Q: What does PBEsol give for MoPd4 (R-3m) (+0.75% biaxial strain in the (0001) plane)?
A: The lowest zone-center optical phonon frequency (negative if imaginary) is 58.96 cm-1.

Task: estimate the HSE06+D3(BJ) result for Zr3S4Te2 (P3m1, #156).
Answer: lowest zone-center optical phonon frequency (negative if imaginary) 27.31 cm-1

Q: What does Stillinger-Weber (force field) give for CdHg3Te4 (I-42m)?
A: The lowest zone-center optical phonon frequency (negative if imaginary) is 56.39 cm-1.

Task: estimate the PBEsol result for InB2P2Sb (P3m1, #156).
Answer: lowest zone-center optical phonon frequency (negative if imaginary) 58.86 cm-1

Task: estimate the PBEsol result for BaSi6N8O (Imm2) (-1.2% biaxial strain in the (001) plane).
Answer: lowest zone-center optical phonon frequency (negative if imaginary) 67.23 cm-1, ⟨ε∞⟩ 4.294 and directionally averaged long-wavelength refractive index 2.072

Task: estimate the MACE-MPA-0 (machine-learned potential) result for Ta3Mo4 (R3m, #160).
Answer: lowest zone-center optical phonon frequency (negative if imaginary) 129.2 cm-1

Task: estimate the rVV10 result for ZrWSe4 (P2/m).
Answer: lowest zone-center optical phonon frequency (negative if imaginary) 64.04 cm-1

Q: What does r2SCAN give for NbGeAs (I4mm, #107)?
A: The lowest zone-center optical phonon frequency (negative if imaginary) is 153.3 cm-1.

Q: What does r2SCAN+D3(BJ) give for Pt5Se6Te4 (P3m1, #156)?
A: The lowest zone-center optical phonon frequency (negative if imaginary) is 22.02 cm-1.

Task: estimate the r2SCAN result for wurtzite GaAs (+1.5% biaxial strain parallel to (11-20)).
Answer: lowest zone-center optical phonon frequency (negative if imaginary) 62.45 cm-1

Task: estimate the PET-OMat-S (machine-learned potential) result for La3YO (Pm-3m, #221) (under 0.5 GPa pressure).
Answer: lowest zone-center optical phonon frequency (negative if imaginary) 84.22 cm-1

Task: estimate the HSE06 result for Sb3Se2 (R-3m, #166).
Answer: lowest zone-center optical phonon frequency (negative if imaginary) 33.09 cm-1

Q: What does PBEsol give for Cs5F4Cl (C2/m, #12)?
A: The lowest zone-center optical phonon frequency (negative if imaginary) is 31.57 cm-1.

Q: What does LDA give for epsilon-Fe (+0.75% biaxial strain parallel to (11-20))?
A: The lowest zone-center optical phonon frequency (negative if imaginary) is 248.9 cm-1.

Task: estimate the MACE-MPA-0 (machine-learned potential) result for La2O2Te (P-3m1, #164).
Answer: lowest zone-center optical phonon frequency (negative if imaginary) 82.43 cm-1

Task: estimate the HSE06 result for Ti3Co2Ir3 (P-62m, #189).
Answer: lowest zone-center optical phonon frequency (negative if imaginary) 84.11 cm-1

Task: estimate the r2SCAN result for Mg2Ti2Pd (I4/mmm, #139).
Answer: lowest zone-center optical phonon frequency (negative if imaginary) 105.6 cm-1

Q: What does PBEsol give for La3CoSn (Pm-3m, #221) ((111)-plane biaxial strain: +1.6%, cell clamped out of plane)?
A: The lowest zone-center optical phonon frequency (negative if imaginary) is 58.38 cm-1.

Task: estimate the HSE06 result for R-Nb2O5 (-1% axial strain in the [001] direction).
Answer: lowest zone-center optical phonon frequency (negative if imaginary) 127.4 cm-1

Task: estimate the r2SCAN result for Zr4Hf4SiGe3 (I4mm, #107).
Answer: lowest zone-center optical phonon frequency (negative if imaginary) 60.89 cm-1

Task: estimate the PBEsol result for In4GaP3Sb2 (R3m, #160) (under 4 GPa pressure).
Answer: lowest zone-center optical phonon frequency (negative if imaginary) 22.25 cm-1

Task: estimate the MACE-MPA-0 (machine-learned potential) result for MgIrCuAl (F-43m, #216).
Answer: lowest zone-center optical phonon frequency (negative if imaginary) 109.3 cm-1

Q: What does PBEsol give for PdAg5 (Cmmm, #65) (+2.4% biaxial strain parallel to (100))?
A: The lowest zone-center optical phonon frequency (negative if imaginary) is 87.31 cm-1.

Task: estimate the PBEsol result for LiCd2GaS4 (I-42m, #121) (-3% biaxial strain parallel to (001)).
Answer: lowest zone-center optical phonon frequency (negative if imaginary) 65.48 cm-1